First-principles data

crystal	symmetry	system	functional	result
tetragonal scheelite BiVO4	I41/a	(101) surface, 9.3 Å film	r2SCAN+D3(BJ)-ATM	ionization potential (IP) 6.36 eV
Ni₂Ge (dinickel germanide)	P6₃/mmc	Ga replacing Ni (11-fold site), 1 in 24	DFT (PBEsol)	electronic density of states near the Fermi level (within about 0.4 eV) 0.554 states/eV per atom